Simulation summary

Crystal & Symmetry & Case & Method & Remark & Result \\
\hline
bare Ir(111) surface & - & ordered monolayer of the thiol C12H23F3S (R-SH → RS* + ½ H2, R = 12,12,12-trifluorododecyl), coverage 3.14 molecules nm⁻², 1 per surface cell & rev-vdW-DF2 & - & no. of gauche bonds in tails 0 per cell; mean count of surface attachment bonds 2 per molecule; average S–Ir bond length (molecule–surface) 2.35 angstrom \\
boron arsenide (BAs) & F-43m & [11-2] shear on (111) at fixed hydrostatic p = 4 GPa, other σ$_{ij}$ relaxed, σ and ε taken with respect to the unsheared state at p & RPBE & - & shear component of the Cauchy stress at an imposed shear strain of 42% 18.5 GPa; shear component of the Cauchy stress at an imposed shear strain of 45.5% 18.3 GPa; shear component of the Cauchy stress at an imposed shear strain of 49% 18.4 GPa; shear component of the Cauchy stress at an imposed shear strain of 52.5% 18.2 GPa; shear component of the Cauchy stress at an imposed shear strain of 56% 17.9 GPa \\
the reaction RuO(EtCp)* → RuO* + (EtCp)* on Ru(10-11) & - & - & optB88-vdW//rev-vdW-DF2 & the same calculation in rev-vdW-DF2 missed its lab check; DFT didn't follow the whole path & reaction barrier measured from the adsorbed reactant 1.33 eV \\
IrSi & Pnma & free-standing 1.88 nm thick (001) film, 24 atomic layers, both faces Si-terminated and cut 0.89 Å above the next Ir layer & RPBE on rescaled r2SCAN geometries & - & DOS at E$_{F}$ 0.437 states/(eV atom) \\
O interstitial near the amorphous HfO$_{2}$/monolayer MoS$_{2}$ interface & - & distance to interface 1 = 5.5 Å, in a-HfO$_{2}$, local coordination 1 Hf + 1 O at q = +1, 3 Hf at q = -2 & HSE06+D3(BJ) & one site in one model; includes a wider rearrangement of the stack; the defect moves or rebonds away from this site; its depth differs with its charge; this method missed its lab check & effective U for charge state 0 1.35 eV; effective U for charge state -1 -0.37 eV \\
(0001)-oriented α-Al$_{2}$O$_{3}$ with a hydroxylated surface (15.3 bridging OH sites/nm²) & - & band of the bend of CH bonded to two C and Ru (the 2nd highest in wavenumber of 7 such; one mode per cell) at the reacting site after the step Ru(chd)(CO)3 → Ru(chd)(CO)2* + CO (chd = 1,3-cyclohexadiene), A$_{cell}$ = 1.4 nm² & r2SCAN+rVV10 & not checked against measurements; the product may have lower forms & IR intensity per cell with the field normal to the surface 0.6 km/mol \\
reaction Al(CH3CH(CH2)CH3)(dmap)* → Al(CH3CH(CH2)CH3)* + dmap* on Al/Cu-terminated θ-CuAl2(101) & - & dmap: 1-dimethylamino-2-propoxide & RPBE//rev-vdW-DF2 & - & reaction barrier measured from the adsorbed reactant 1.05 eV \\
polar orthorhombic ZrO$_{2}$ (space group Pca2_1) with 6.25% of the cations replaced by V and 3.12% of the anions replaced by N & - & mechanically free, single SQS configuration Zr$_{30}$V$_{2}$O$_{62}$N$_{2}$, uniform polarization flip, spacer layers turn polar and polar layers turn into spacers & HSE06 on r2SCAN+rVV10 geometries & - & calculated band gap (at the transition state) 3.91 eV \\
HfZrO4 & Pc & F on O's site next to La on Hf's site, polar orthorhombic phase, Hf and Zr in alternate (001) planes, charge -1, spin 1/2, on the O site with 1 Hf and 2 Zr at a mean 2.11 Å, about C1 symmetry, nucleus: Hf with 7 O at 2.05 to 2.23 Å, 3.38 Å from the atom with the most spin & r2SCAN on HSE06 geometries & hardly checked against measurements for such a metal; the isotropic part lacks core polarization & ¹⁷⁷Hf Fermi contact hyperfine interaction 25.6 MHz; axial part (A∥ − A$_{iso}$)/2 of the ¹⁷⁷Hf hyperfine tensor -0.83 MHz \\
an O vacancy in amorphous In-Sn oxide (In:Sn = 5:1) & - & - & DFT-HSE06 & a learned potential made the glass; probably too shallow; leaves out levels buried in the valence band; some of its traps are shallow in r2SCAN, and may ionise in a larger cell & scatter (standard deviation) over sites of the occupied Kohn-Sham defect level, q = 0 0.24 eV \\
gaseous TaClBr & - & name: bromochlorotantalum & G0W0@ωB97X-D3(BJ)//ωB97X-D3(BJ) & not checked against measurements; a ground state's spin is unsure & negative of the energy of occupied level 7 relative to vacuum, counted from the highest, degenerate levels grouped 23.8 eV; negative of the energy of occupied level 8 relative to vacuum, counted from the highest, degenerate levels grouped 24.9 eV \\
F-precovered Mo(321) (10.8 F per nm²) with adsorbed NH$_{2}$NH & - & lateral cell area: 1.11 nm² & rev-vdW-DF2 & - & Bader net charge Q$_{ads}$ -0.29 e; adsorbate-induced work function change -0.38 eV; highest harmonic wavenumber of the adsorbate 3378 cm-1 \\
beta-Ga2O3 & C2/m & Be on Ga's site next to interstitial H, charge +1, spin 1/2, on the Ga site with 4 O at a mean 1.84 Å, about C1 symmetry, nucleus: O with 3 Ga at 1.87 to 1.99 Å, 2.41 Å from the atom with the most spin & PBEsol on HSE06 geometries & - & ¹⁷O A$_{iso}$ -32.5 MHz; ¹⁷O anisotropic HFCC A$_{aniso}$ (A∥ = A$_{iso}$ + 2A_aniso) -41.4 MHz; ¹⁷O quadrupolar coupling constant C$_{Q}$ 0.92 MHz; Voronoi atomic spin population ρ 0.260 electrons \\
o-hafnium oxide & Pca2$_{1}$ & Y$_\text{Hf}$-H$_\text{i}$ pair, charge -1, spin 1/2, about C1 symmetry, nucleus: O with 4 Hf at 2.10 to 2.27 Å and 1 H at 2.29 Å, 2.29 Å from the atom with the most spin & DD-PBE0 on HSE06 geometries & this charge is never the stable one; the electron may be partly the host's own & ¹⁷O A$_{iso}$ -24.7 MHz; ¹⁷O anisotropic HFCC A$_{aniso}$ (A∥ = A$_{iso}$ + 2A_aniso) -6.04 MHz; ¹⁷O quadrupolar coupling constant C$_{Q}$ -1.34 MHz; Voronoi atomic spin population ρ 0.038 electrons \\
Y$_{2}$O$_{3}$ (bulk) & Ia-3 & etch reaction 1/2 Y2O3(s) + 3 HCl(g) + 2 CH3CN(g) → YCl3(CH3CN)2(g) + 1.5 H2O(g) & ωB97M-V//r2SCAN+rVV10 & only r2SCAN+rVV10 has a lab check's verdict & overall reaction energy, normalised to the number of atoms removed -0.95 eV \\
a-InGaZnO$_{4}$ (6.9 OH/nm²) & - & C atom (bonded to 2 H and 2 C) of intact adsorbed (3-dimethylaminopropyl)dimethylindium, coverage = 0.86/nm2 & r2SCAN+rVV10 & one small patch, and a learned potential made the glass; the surface is metastable, as it has a lower form; partly dissociated, with a bond stretched by over 18%; a bond of the surface opens & minimum C–H bond length 1.09 angstrom; max. C-H bond distance 1.10 angstrom; C-C bond length (min) 1.53 angstrom; maximum bond distance r$_{max}$(C–C) 1.54 angstrom; height h above the top non-H atom of the adsorbate-free slab 2.2 angstrom \\